Relaxed structures from a DFT study of S on N's site at the perfect basal screw dislocation in AlN (P63mc)

They can include metastable forms and reference structures, such as a clean host or a free molecule. Learned potentials proposed many of the starting structures, and made any amorphous part.

The defect in the dipole's cell (Al288N287S, net moment 1 μB), relaxed in r2SCAN:
576
Lattice="16.2484 -14.9327 1.5532 16.1962 14.9327 -1.5536 0 0 12.4276" pbc="T T T"
N 22.718 7.184 -0.631
Al 10.131 7.756 -0.615
Al 22.709 5.289 -0.537
Al 20.925 7.777 -0.461
Al 11.951 10.209 -0.469
Al 11.942 5.278 -0.389
N 11.928 7.174 -0.447
N 17.325 7.18 -0.359
Al 15.531 7.765 -0.361
N 15.534 9.659 -0.371
N 20.935 9.673 -0.448
Al 17.327 10.255 -0.358
N 15.535 4.685 -0.276
N 20.913 4.706 -0.348
Al 17.324 5.285 -0.281
N 17.325 12.15 -0.294
Al 15.532 12.738 -0.28
N 11.926 2.188 -0.159
Al 20.845 2.804 -0.198
N 17.311 2.196 -0.101
Al 15.524 2.788 -0.122
N 15.558 -0.297 0.128
Al 17.344 0.297 0.107
N 20.948 -0.308 0.198
Al 11.958 0.287 0.165
N 3.776 2.199 0.176
Al 29.065 2.802 0.171
N 17.354 -2.783 0.294
Al 15.56 -2.195 0.272
Al 22.724 0.318 0.269
S 25.339 2.119 0.331
N 11.962 -2.8 0.364
Al 20.952 -2.201 0.386
N 10.199 -0.31 0.357
Al 10.177 -2.195 0.511
Al 7.443 2.785 0.51
N 10.162 -5.274 0.64
Al 22.755 -4.687 0.617
N 22.745 -2.788 0.587
N 7.44 4.681 0.573
Al 25.447 5.226 0.645
N 26.385 -5.273 0.9
Al 6.534 -4.67 0.946
Al 9.225 5.267 0.945
N 9.215 7.167 0.925
Al 23.643 7.762 0.897
N 6.522 -2.771 0.969
Al 26.428 -2.305 1.005
N 26.457 -0.463 1.042
N 23.612 4.728 1.038
N 20.018 7.192 1.11
Al 12.839 7.752 1.118
N 12.846 9.639 1.099
Al 20.022 10.26 1.12
N 28.216 -2.846 1.169
Al 4.731 -2.197 1.174
N 9.177 2.184 1.235
Al 23.364 2.884 1.227
N 12.847 4.683 1.193
Al 20.01 5.3 1.205
N 14.634 7.17 1.193
Al 18.223 7.774 1.186
N 18.228 9.668 1.188
Al 14.634 10.245 1.183
Al 6.482 0.322 1.303
N 18.221 4.696 1.283
Al 14.638 5.276 1.262
N 14.637 12.14 1.258
Al 18.226 12.741 1.267
N 4.72 -0.301 1.369
N 31.779 -0.297 1.414
Al 1.119 0.3 1.448
Al 28.156 0.289 1.356
N 14.624 2.193 1.449
N 19.977 2.203 1.417
Al 12.837 2.789 1.38
Al 18.199 2.797 1.434
N 14.658 -12.735 1.653
Al 18.245 -12.136 1.689
N 12.873 -0.305 1.734
N 18.251 -0.296 1.687
Al 14.652 0.292 1.663
Al 20.037 0.307 1.704
N 28.208 2.208 1.729
N 18.259 -10.237 1.834
Al 14.67 -9.65 1.849
N 14.66 -2.788 1.841
Al 18.255 -2.194 1.84
Al 4.684 2.804 1.771
N 12.877 -10.236 1.913
Al 20.05 -9.643 1.922
N 14.662 -7.754 1.916
Al 18.257 -7.162 1.928
N 18.259 -5.267 1.921
Al 14.661 -4.683 1.92
N 20.047 -2.784 1.939
Al 12.867 -2.201 1.889
N 23.73 -0.28 1.949
Al 9.222 0.271 1.902
N 6.438 2.175 1.931
N 20.051 -7.75 2.011
Al 12.866 -7.167 1.995
N 12.868 -5.275 2.007
Al 20.055 -4.681 1.993
N 9.237 -2.779 2.109
Al 23.686 -2.184 2.146
Al 6.506 5.264 2.116
N 9.238 -7.791 2.189
Al 23.667 -7.181 2.225
N 23.673 -5.282 2.189
Al 9.248 -4.679 2.207
Al 26.452 2.762 2.219
N 26.384 4.671 2.17
Al 25.466 -4.704 2.448
N 7.456 -5.266 2.473
N 25.459 -2.813 2.515
Al 7.455 -2.189 2.509
N 10.156 4.678 2.546
N 22.713 7.21 2.484
Al 10.133 7.751 2.496
Al 25.525 0.284 2.584
Al 22.695 5.333 2.607
Al 20.919 7.788 2.647
Al 11.934 10.235 2.636
N 3.821 -2.779 2.726
N 7.502 -0.294 2.713
Al 11.943 5.275 2.719
N 11.929 7.168 2.662
N 17.326 7.181 2.749
Al 15.531 7.766 2.746
N 15.535 9.66 2.737
N 20.931 9.68 2.659
Al 17.327 10.255 2.749
Al 29.092 -2.207 2.751
N 22.61 2.205 2.848
Al 10.152 2.793 2.776
N 15.536 4.686 2.833
N 20.91 4.715 2.764
Al 17.325 5.286 2.829
N 17.327 12.15 2.813
Al 15.534 12.737 2.827
N 29.091 -0.31 2.891
N 11.927 2.187 2.948
Al 20.853 2.816 2.948
N 2.026 -0.294 2.976
Al 3.808 0.308 2.97
Al 30.871 0.29 2.984
N 17.31 2.198 3.012
Al 15.523 2.789 2.988
N 17.347 -12.734 3.217
Al 15.559 -12.142 3.228
N 15.558 -0.298 3.234
Al 17.343 0.299 3.214
N 20.957 -0.294 3.305
Al 11.958 0.286 3.271
N 3.777 2.199 3.282
Al 29.106 2.802 3.293
N 15.568 -10.243 3.386
Al 17.359 -9.648 3.396
N 17.353 -2.783 3.4
Al 15.559 -2.195 3.378
Al 22.737 0.327 3.39
N 20.958 -10.232 3.474
Al 11.972 -9.655 3.505
N 17.356 -7.752 3.473
Al 15.563 -7.162 3.469
N 15.564 -5.269 3.473
Al 17.357 -4.678 3.466
N 11.962 -2.801 3.471
Al 20.961 -2.193 3.489
N 10.199 -0.311 3.463
N 11.955 -7.757 3.554
Al 20.961 -7.168 3.581
N 20.967 -5.269 3.561
Al 11.959 -4.693 3.567
Al 10.177 -2.195 3.617
Al 7.443 2.783 3.617
Al 10.154 -7.182 3.726
N 10.162 -5.279 3.742
Al 22.76 -4.674 3.717
N 22.752 -2.773 3.686
N 25.324 2.323 3.665
N 7.44 4.678 3.679
N 22.753 -7.77 3.753
Al 25.427 5.265 3.762
N 26.387 -5.287 4.013
N 9.213 7.162 4.032
Al 23.64 7.776 4.014
Al 6.535 -4.673 4.051
N 6.523 -2.773 4.073
Al 26.393 -2.198 4.102
N 23.619 4.745 4.139
Al 9.224 5.265 4.052
N 26.409 -0.314 4.206
N 20.018 7.196 4.22
Al 12.837 7.76 4.221
N 12.841 9.652 4.198
Al 20.023 10.261 4.229
N 28.181 -2.806 4.273
Al 4.732 -2.199 4.28
N 9.178 2.183 4.342
Al 23.626 2.844 4.273
N 12.848 4.681 4.3
Al 20.012 5.304 4.321
N 14.631 7.173 4.3
Al 18.223 7.775 4.294
N 18.229 9.669 4.295
Al 14.632 10.248 4.288
Al 6.482 0.321 4.41
N 18.224 4.697 4.392
Al 14.637 5.278 4.369
N 14.633 12.143 4.362
Al 18.227 12.741 4.374
N 4.721 -0.302 4.476
N 31.783 -0.299 4.519
Al 28.162 0.297 4.45
N 19.98 2.203 4.533
Al 12.837 2.788 4.488
Al 18.203 2.798 4.546
Al 1.122 0.3 4.554
N 14.624 2.192 4.557
N 14.678 -12.742 4.775
Al 18.247 -12.136 4.795
N 12.873 -0.305 4.841
N 18.25 -0.295 4.792
Al 14.652 0.292 4.77
Al 20.034 0.308 4.811
N 28.134 2.211 4.813
N 18.26 -10.237 4.941
N 14.66 -2.788 4.947
Al 18.256 -2.194 4.945
Al 4.685 2.804 4.877
N 12.886 -10.236 5.034
Al 14.674 -9.644 4.958
Al 20.051 -9.643 5.027
N 14.663 -7.75 5.022
Al 18.257 -7.161 5.034
N 18.26 -5.266 5.027
Al 14.661 -4.682 5.026
N 20.048 -2.783 5.041
Al 12.867 -2.201 4.995
Al 9.222 0.271 5.009
N 6.439 2.174 5.039
N 20.051 -7.75 5.117
Al 12.866 -7.164 5.097
N 12.868 -5.273 5.111
Al 20.056 -4.68 5.096
N 23.706 -0.285 5.067
Al 26.357 2.86 5.107
N 9.239 -2.78 5.215
Al 6.506 5.264 5.22
N 9.233 -7.758 5.299
Al 23.669 -7.177 5.329
N 23.676 -5.275 5.292
Al 9.249 -4.68 5.312
Al 23.677 -2.183 5.252
N 26.386 4.739 5.282
Al 25.47 -4.686 5.543
N 7.453 -5.255 5.585
N 25.457 -2.788 5.612
Al 7.455 -2.19 5.615
N 22.717 7.198 5.598
Al 10.133 7.753 5.597
N 10.157 4.678 5.653
Al 22.712 5.303 5.705
Al 11.934 10.238 5.74
N 3.822 -2.778 5.835
N 7.502 -0.295 5.819
Al 25.442 0.308 5.75
Al 11.942 5.276 5.824
N 11.928 7.171 5.766
Al 20.925 7.782 5.757
N 15.535 9.66 5.842
N 20.933 9.677 5.767
Al 29.088 -2.197 5.85
N 22.651 2.194 5.921
Al 10.152 2.792 5.883
N 15.536 4.686 5.94
N 20.921 4.713 5.874
Al 17.326 5.286 5.937
N 17.325 7.181 5.856
Al 15.531 7.767 5.853
Al 17.328 10.256 5.856
N 17.327 12.151 5.919
Al 15.534 12.738 5.931
N 29.096 -0.299 5.987
Al 20.897 2.813 6.042
N 2.028 -0.295 6.083
Al 3.81 0.309 6.076
Al 30.876 0.294 6.086
N 11.926 2.186 6.054
N 17.312 2.197 6.12
Al 15.525 2.789 6.095
N 17.355 -12.735 6.326
Al 15.574 -12.139 6.339
N 15.558 -0.297 6.341
Al 17.343 0.299 6.321
N 20.942 -0.301 6.412
Al 11.958 0.285 6.378
N 3.781 2.199 6.389
Al 29.079 2.801 6.371
N 15.574 -10.241 6.493
Al 17.363 -9.645 6.503
N 17.353 -2.782 6.506
Al 15.56 -2.195 6.484
Al 22.707 0.328 6.488
N 20.958 -10.232 6.58
Al 11.977 -9.631 6.615
N 17.357 -7.75 6.579
Al 15.563 -7.161 6.576
N 15.563 -5.268 6.58
Al 17.357 -4.678 6.572
N 11.964 -2.799 6.578
Al 20.955 -2.198 6.595
N 10.199 -0.311 6.57
N 25.393 2.197 6.593
N 11.96 -7.739 6.661
Al 20.96 -7.169 6.686
N 20.964 -5.271 6.666
Al 11.961 -4.691 6.673
Al 10.177 -2.196 6.723
Al 7.443 2.785 6.724
Al 10.157 -7.168 6.831
Al 22.758 -4.679 6.82
N 22.746 -2.78 6.79
N 7.44 4.681 6.786
N 22.752 -7.77 6.857
N 10.164 -5.269 6.851
Al 25.441 5.302 6.862
N 26.387 -5.283 7.112
N 9.215 7.166 7.138
Al 23.637 7.783 7.119
Al 6.533 -4.666 7.16
N 6.522 -2.768 7.182
Al 26.395 -2.198 7.195
N 23.659 4.701 7.239
Al 9.225 5.266 7.158
N 26.422 -0.314 7.301
Al 23.674 2.795 7.34
N 20.018 7.191 7.327
Al 12.837 7.758 7.324
N 12.843 9.649 7.3
Al 20.024 10.259 7.336
N 28.184 -2.801 7.378
Al 4.731 -2.196 7.388
N 9.178 2.184 7.449
N 12.846 4.683 7.406
Al 20.017 5.297 7.425
N 14.631 7.173 7.406
Al 18.224 7.774 7.401
N 18.229 9.668 7.402
Al 14.635 10.246 7.394
Al 6.482 0.322 7.517
N 18.227 4.695 7.499
Al 14.637 5.277 7.475
N 14.639 12.141 7.468
Al 18.226 12.741 7.481
N 4.72 -0.3 7.584
N 31.785 -0.297 7.622
Al 28.18 0.284 7.554
N 19.998 2.201 7.63
Al 12.836 2.788 7.594
Al 18.215 2.796 7.649
Al 1.124 0.3 7.66
N 14.622 2.192 7.662
N 14.664 -12.737 7.866
Al 18.251 -12.135 7.902
N 12.873 -0.304 7.948
N 18.248 -0.296 7.9
Al 14.651 0.292 7.876
Al 20.03 0.308 7.918
N 28.17 2.192 7.903
N 18.262 -10.236 8.048
Al 4.685 2.804 7.985
N 12.886 -10.238 8.132
Al 14.675 -9.646 8.063
Al 20.052 -9.643 8.134
N 14.663 -7.751 8.13
Al 18.257 -7.162 8.141
N 18.258 -5.268 8.134
Al 14.663 -4.68 8.133
N 14.662 -2.787 8.054
N 20.044 -2.788 8.146
Al 12.868 -2.199 8.102
Al 18.253 -2.195 8.052
Al 9.223 0.271 8.116
N 6.438 2.176 8.146
Al 26.4 2.812 8.069
N 20.051 -7.751 8.223
Al 12.869 -7.159 8.206
N 12.87 -5.269 8.221
Al 20.053 -4.684 8.202
N 23.715 -0.295 8.161
N 9.238 -2.776 8.322
Al 23.675 -2.196 8.349
Al 6.506 5.265 8.329
N 9.234 -7.737 8.411
Al 23.668 -7.183 8.433
N 23.673 -5.283 8.395
Al 9.249 -4.675 8.419
N 26.39 4.697 8.353
Al 25.466 -4.698 8.64
N 7.452 -5.251 8.692
N 25.455 -2.803 8.701
Al 7.455 -2.187 8.723
N 22.72 7.181 8.695
Al 10.132 7.755 8.705
Al 25.459 0.281 8.845
N 10.156 4.679 8.76
Al 22.722 5.28 8.796
Al 11.944 10.224 8.848
N 3.821 -2.779 8.942
N 7.501 -0.292 8.927
Al 11.941 5.277 8.931
N 11.928 7.172 8.871
Al 20.928 7.776 8.861
N 15.536 9.659 8.949
N 20.935 9.673 8.873
Al 29.097 -2.205 8.957
N 22.674 2.181 9.03
Al 10.152 2.793 8.99
N 15.535 4.685 9.045
N 20.928 4.705 8.978
Al 17.324 5.285 9.041
N 17.325 7.18 8.962
Al 15.531 7.765 8.959
Al 17.328 10.255 8.962
N 17.327 12.15 9.026
Al 15.534 12.738 9.04
N 29.106 -0.309 9.094
Al 20.911 2.804 9.143
N 2.026 -0.294 9.191
Al 3.808 0.31 9.184
Al 30.883 0.291 9.193
N 11.925 2.188 9.162
N 17.308 2.195 9.217
Al 15.523 2.788 9.198
N 17.353 -12.735 9.429
Al 15.57 -12.139 9.436
N 15.557 -0.298 9.449
Al 17.342 0.297 9.428
N 20.945 -0.307 9.515
Al 11.958 0.286 9.486
N 3.777 2.2 9.496
Al 29.102 2.793 9.46
N 15.573 -10.242 9.598
Al 17.363 -9.646 9.609
N 17.353 -2.784 9.614
Al 15.56 -2.194 9.592
Al 22.711 0.316 9.582
N 25.431 2.169 9.557
N 20.958 -10.23 9.688
Al 11.978 -9.638 9.712
N 17.357 -7.751 9.687
Al 15.564 -7.162 9.683
N 15.564 -5.268 9.688
Al 17.357 -4.679 9.68
N 11.964 -2.795 9.685
Al 20.95 -2.205 9.698
N 10.199 -0.31 9.678
N 11.958 -7.744 9.767
Al 20.958 -7.173 9.794
N 20.959 -5.277 9.773
Al 11.963 -4.685 9.781
Al 10.177 -2.195 9.831
Al 7.442 2.785 9.832
Al 10.161 -7.154 9.939
Al 22.752 -4.696 9.92
N 22.736 -2.801 9.881
N 7.44 4.681 9.894
Al 25.439 5.303 9.944
N 22.753 -7.768 9.965
N 10.166 -5.261 9.959
N 26.386 -5.276 10.22
N 9.214 7.169 10.245
Al 23.637 7.776 10.218
Al 6.532 -4.664 10.267
N 6.522 -2.767 10.289
Al 26.412 -2.261 10.27
N 23.664 4.699 10.341
Al 9.225 5.268 10.265
N 26.445 -0.377 10.36
N 20.018 7.189 10.431
Al 12.84 7.751 10.432
N 12.847 9.638 10.408
Al 20.024 10.258 10.442
N 28.198 -2.819 10.484
Al 4.73 -2.196 10.495
Al 23.703 2.792 10.453
N 12.846 4.684 10.513
Al 20.012 5.296 10.523
N 14.634 7.17 10.513
Al 18.224 7.773 10.507
N 18.229 9.668 10.509
Al 14.636 10.246 10.502
Al 6.482 0.323 10.624
N 9.177 2.185 10.556
N 18.223 4.695 10.602
Al 14.638 5.275 10.582
N 14.638 12.14 10.575
Al 18.226 12.74 10.589
N 4.719 -0.3 10.691
N 31.782 -0.297 10.734
Al 28.191 0.267 10.661
N 19.974 2.192 10.715
Al 12.836 2.789 10.701
Al 18.2 2.795 10.745
Al 1.121 0.3 10.769
N 14.623 2.193 10.769
N 14.678 -12.741 10.969
Al 18.246 -12.136 11.009
N 18.248 -0.299 11.007
Al 14.651 0.292 10.984
Al 20.033 0.301 11.024
N 28.195 2.176 10.989
Al 26.477 2.85 10.969
N 12.873 -0.304 11.056
Al 4.684 2.804 11.092
N 12.886 -10.244 11.232
N 18.26 -10.237 11.155
Al 14.676 -9.647 11.168
Al 20.051 -9.644 11.242
N 14.662 -7.752 11.236
Al 18.257 -7.162 11.249
N 18.258 -5.268 11.242
Al 14.663 -4.681 11.241
N 14.661 -2.787 11.162
Al 12.868 -2.199 11.211
Al 18.255 -2.196 11.16
Al 9.222 0.272 11.223
N 20.05 -7.751 11.332
Al 12.869 -7.159 11.312
N 12.869 -5.27 11.327
Al 20.054 -4.684 11.311
N 20.048 -2.788 11.256
N 23.69 -0.346 11.255
N 6.437 2.175 11.253
N 9.237 -2.778 11.431
Al 23.636 -2.245 11.448
N 26.399 4.688 11.423
Al 6.506 5.265 11.436
N 9.237 -7.742 11.508
Al 23.667 -7.178 11.543
N 23.671 -5.274 11.507
Al 9.248 -4.677 11.529
N 7.452 -5.257 11.796
Al 25.464 -4.696 11.753
N 25.451 -2.782 11.807
Al 7.455 -2.188 11.831
Al 25.469 -0.104 11.907
N 10.156 4.68 11.867
N 3.821 -2.78 12.048
N 7.501 -0.293 12.034
Al 29.093 -2.206 12.073
N 22.585 2.175 12.142
Al 10.152 2.794 12.097
N 29.097 -0.306 12.212
N 2.026 -0.295 12.298
Al 3.807 0.309 12.291
Al 30.872 0.296 12.305
N 17.349 -12.734 12.538
Al 15.563 -12.141 12.549
N 15.57 -10.242 12.705
Al 17.36 -9.647 12.717
N 20.958 -10.231 12.795
Al 11.986 -9.632 12.816
N 17.356 -7.752 12.794
Al 15.562 -7.163 12.791
N 15.563 -5.269 12.795
Al 17.357 -4.679 12.788
N 11.959 -7.744 12.872
Al 20.959 -7.17 12.902
N 20.962 -5.273 12.882
Al 11.96 -4.692 12.889
N 22.753 -7.768 13.072
Al 10.157 -7.174 13.051
